DFT results

| Crystal | Symmetry | Theory | Average bond length from Cl to its 6 closest atoms [angstrom] |
|---|---|---|---|
| Ba2C2Cl | C2/c | r2SCAN | 3.333 |